First-principles data

| crystal | space group | theory | remark | formation energy [eV/atom] |
|---|---|---|---|---|
| AgSbSn | F4̄3m | GGA-PBEsol | - | 0.0 |
| Bi₂PbSeTe₃ | Pm | mBEEF | doubtful: it includes the strain energy of another functional's geometry | -0.3 |